Simulation summary

A free-standing 1.88 nm thick (0001) film of TaN (P-6m2) (13 atomic layers, both faces Ta-terminated) was studied in PBEsol on rescaled r2SCAN geometries (remark: functionals differ widely on its moments), where its g(EF), electronic density of states per atom at the Fermi level equals 0.230 states/(eV atom).

Within PBEsol, amorphous WSi2 (melt-quenched) (remark: not fully relaxed; a learned potential made the glass) is found to have an electronic DOS N(εF) per atom of 0.38 states/(eV atom) and an energy above the I4/mmm crystal of 0.476 eV/atom.

Within LDA on PBEsol geometries, randomly located nitrogen vacancy defects (V_N) in cubic ZrN (zirconium nitride) (Fm-3m) (N-site fraction 12%, overall site fraction 5.8/100) is found to have a g(EF), electronic density of states per atom at the Fermi level of 0.36 states/(eV atom).

Within LDA on PBEsol geometries, randomly located oxygen interstitial defects (O_i) in trigonal Ni2Al3 (P-3m1) (6.0 defects per 100 lattice sites, starting position selected by DFT screening) (remark: the interstitials may not be on their most stable site; many interstitials left their starting site; not fully relaxed) is found to have a g(EF), electronic density of states per atom at the Fermi level of 0.25 states/(eV atom).

amorphous W48Si12N40 (a-W48Si12N40) (formed by rapid cooling of the melt) was studied in PBEsol (remark: a learned potential made the glass), where its electronic DOS N(εF) per atom equals 0.40 states/(eV atom).

Within PBEsol, anti-site disordering in cubic IrAl (Pm-3m) (long-range atomic order 0.00, ordered limit 1, random limit 0) (remark: the lattice partly rebuilt itself on relaxing; a cell changed shape, which a film might not allow) is found to have a g(EF), electronic density of states per atom at the Fermi level of 0.46 states/(eV atom) and an excess energy per atom over the defect-free crystal of 0.432 eV atom⁻¹.

Within RPBE on rescaled r2SCAN geometries, a free-standing 0.43 nm thick (001) film of TiSi2 (Fddd) (with a the shortest axis and c the longest, 2 atomic layers) is found to have a g(EF), electronic density of states per atom at the Fermi level of 1.03 states/(eV atom).

Within LDA on PBEsol geometries, randomly placed interstitial O atoms in TaSi2 (P6222) (3.2 per 100 lattice sites) (remark: the interstitials may not be on their most stable site) is found to have a g(EF), electronic density of states per atom at the Fermi level of 0.34 states/(eV atom).

A freestanding 0.61-nm-diameter nanowire oriented along the [001] direction of tetragonal Al3Ti (titanium trialuminide) (I4/mmm) (D022 structure, 16 atoms per repeat, as Al12Ti4) was studied in r²SCAN (remark: partly reconstructed from the ideal cut; magnetic here, unlike the bulk, perhaps spuriously), where its g(EF), electronic density of states per atom at the Fermi level equals 0.178 states/(eV atom).

Within PBEsol, amorphous Ru65O35 (melt-quenched) (remark: not fully relaxed; a learned potential made the glass) is found to have an electronic DOS N(εF) per atom of 0.78 states/(eV atom).

Within PBEsol, anti-site disordering in hexagonal Ti3Al (trititanium aluminide) (P6_3/mmc) (long-range atomic order 0.00, ordered limit 1, random limit 0) is found to have a g(EF), electronic density of states per atom at the Fermi level of 0.97 states/(eV atom) and an excess energy per atom over the defect-free crystal of 0.103 eV atom⁻¹.

Randomly located gold vacancy defects (V_Au) in cubic AuAl2 (purple plague) (Fm-3m) (Au-site fraction 17%, overall site fraction 5.8/100) was studied in r2SCAN on PBEsol geometries (remark: many defects may have changed form on relaxing), where its g(EF), electronic density of states per atom at the Fermi level equals 0.29 states/(eV atom).

A random distribution of P on the Si sublattice of tetragonal MoSi2 (molybdenum disilicide) (I4/mmm) (Si-site fraction 18%, overall site fraction 12.2/100) was studied in LDA on PBEsol geometries, where its g(EF), electronic density of states per atom at the Fermi level equals 0.25 states/(eV atom).

A freestanding 0.43-nm-diameter nanowire oriented along the [100] direction of orthorhombic RhSi (rhodium silicide) (Pnma) (6 atoms/cell, cell formula Rh3Si3) was studied in r²SCAN (remark: partly reconstructed from the ideal cut), where its g(EF), electronic density of states per atom at the Fermi level equals 0.315 states/(eV atom).

Within r²SCAN, a freestanding 0.45-nm-thick (110)-oriented thin film of cubic W (tungsten) (Im-3m) (2-atomic-layer-thick film) is found to have a g(EF), electronic density of states per atom at the Fermi level of 0.879 states/(eV atom).

Within PBEsol on rescaled r2SCAN geometries, a freestanding 0.99-nm-diameter nanowire oriented along the [111] direction of cubic Nb (niobium) (Im-3m) (12 atoms in one repeat length) (remark: the relaxation wasn't fully converged; functionals differ widely on its moments) is found to have a g(EF), electronic density of states per atom at the Fermi level of 1.56 states/(eV atom).